Calculations on Mn-site Bi in MnCl2Br2 (P-1, no. 2) (1 in 6) with GW (G₀W₀@r2SCAN) (remark: doubtful) yield a calculated largest eigenvalue gap in the neighborhood of the Fermi level of 1.181 eV and a calculated E_LUMO − E_HOMO of 1.181 eV.

With PBEsol, we obtain for Ti2Co2Cu2GaAl (P-4m2) a V/N of 13 Å³/atom.

With PBEsol, we obtain for the (11-20) surface of CoAu2AgIn (P3m1) (8.7 Å film) (remark: doubtful: the cells may differ in a second way, such as a distortion that only some of them made, so their differences needn't come from the stated change) a workfunction of 4.6 eV.

Calculations on SrFeO6I (P312, no. 149) with HSE06 (remark: not the ground state) yield an effective mass of electrons of 0.97 m_0.

Calculations on La8Zn (I4/mmm, no. 139) with MACE-MPA-0 (machine-learned potential) (remark: without LO-TO splitting) yield a maximum zone-center phonon frequency (no LO-TO splitting) of 88 cm⁻¹.

With r2SCAN, we obtain for N substituting for C (next to 6 V) in VTaCSi (P-3m1) (1 in 8) an a-axis lattice constant of 3.082 Å, a c lattice constant of 12.12 Å, a ⟨d⟩ from the doped site to its 6 NNs of 2.064 Å and a relative change in mean atomic volume of -0.140 %.

Calculations on Bi2VSbO8 (I-4, no. 82) with optB88-vdW yield an effective mass of electrons of 2.54 m_0.

Calculations on RaSrCdSb2 (Cmc21, no. 36) with SCAN+rVV10 yield an effective mass of electrons of 0.11 m_0.

Calculations on TlAsF6 (R-3, no. 148) with HSE06 yield a V/N of 16 Å³/atom.

Calculations on a neutral vacant Sb site (site 2 of 2) in In7PAs4Sb2 (P1, no. 1) (28-atom cell, from the pure elements) with HSE06 (remark: doubtful: it includes the strain energy of another functional's geometry) yield a defect formation enthalpy ΔHf of 2.6 eV.

Calculations on the (001) surface of TlI3 (Pnma) (4.8 Å film) with HSE06 yield a calculated minimum vertical band gap of 2.886 eV.

Calculations on an ultrathin sheet of Hf2VSnS8 (P2/m, no. 10) (2 layers) with vdW-DF-C09 yield an electronic density of states near the Fermi level (within about 0.2 eV) of 0.347 states/eV per atom, a spin polarization ratio near the Fermi energy of 97.15 % and a maximum atom-resolved spin moment of 1.088 μB.

With r2SCAN, we obtain for K-site Rb in KYRuH6 (F-43m, no. 216) (1 in 8) an a-axis lattice constant of 7.309 Å, a ⟨d⟩ from the doped site to its 12 NNs of 2.635 Å and a relative change in mean atomic volume of 0.956 %.

With r2SCAN, we obtain for the (100) face of SrCaSb (I4/mmm, no. 139) (9.7 Å film) an EA of 2.5 eV.

With LDA (VWN), we obtain for the (001) face of IrInO4 (P2/c, no. 13) (7.9 Å film) (remark: doubtful: it includes the strain energy of another functional's geometry) a surface energy σ of 1.6 J/m².

Calculations on the (0001) face of hexagonal TbH3O3 (P63/m, no. 176) (3.5 Å film) with MACE-MPA-0 (machine-learned potential) (remark: doubtful) yield a surface energy σ of 0.2 J/m².

With HSE06, we obtain for the (110) face of Nb2VAu (P4/mmm, no. 123) (6.8 Å film) an electronic density of states near the Fermi level (within about 0.2 eV) of 0.514 states/eV per atom.

With r2SCAN, we obtain for Ni8InSn2 (Immm) a V/N of 13 Å³/atom.

Calculations on LaS2 (Pnma) with DD-r2SCANH yield a calculated largest eigenvalue gap in the neighborhood of the Fermi level of 1.576 eV and a calculated E_LUMO − E_HOMO of 1.576 eV.

Calculations on I-site Te (next to 2 Cd) in ordered Cd0.5Zn0.5I2 (P-4m2, no. 115) (1 in 16) with LDA (remark: doubtful) yield a net magnetic moment of the simulation cell (spin only) of 0.302 μB and a maximum atom-resolved spin moment of 0.193 μB.

With PBEsol, we obtain for Hf10PtSb5 (C2, no. 5) an electronic density of states near the Fermi level (within about 0.4 eV) of 0.650 states/eV per atom.

With HSE06, we obtain for Ga substituting for Sn (next to 1 Ge, 1 Si and 2 Sn) in Sn3Ge5Si6 (P1) (1 in 6) a calculated E_LUMO − E_HOMO of 0.000 eV.

Calculations on Ba substituting for Y (site 2 of 2) in YInO3 (P63cm) (1 in 6) with r2SCAN yield an a-axis lattice constant of 6.385 Å, a c lattice constant of 12.37 Å, a ⟨d⟩ from the doped site to its 7 NNs of 2.668 Å and a relative change in mean atomic volume of 3.618 %.

With PET-OMAD-S (machine-learned potential), we obtain for LaYAu8Ag4 (P4/mmm, no. 123) an isotropic shear modulus μ (Hill approximation) of 17.50 GPa, a VRH Young's modulus of 49.93 GPa, a frequency of the highest optical mode at Γ in the computed cell of 220.6 cm⁻¹, an alloy formation enthalpy from the I4/mmm parent compounds LaAu4Ag2 and YAu4Ag2 of 2.815 meV per atom and a Poisson's ratio from the Hill-averaged bulk and shear moduli of 0.426.